DFT results

| Formula | Symmetry | Case | Method | Result |
|---|---|---|---|---|
| sodium metasilicate | Cmc2$_1$, #36 | n-type conduction | r2SCAN+SOC | S (600 K, doping 1e+18 cm⁻³) -489 uV/K; S (600 K, doping 1e+19 cm⁻³) -293 uV/K; S (600 K, doping 1e+20 cm⁻³) -120 uV/K |
| Cs$_7$Ni$_4$F$_{15}$ | P2$_1$/c, #14 | - | r2SCAN+U and HSE06 | ε(0) 6.5 |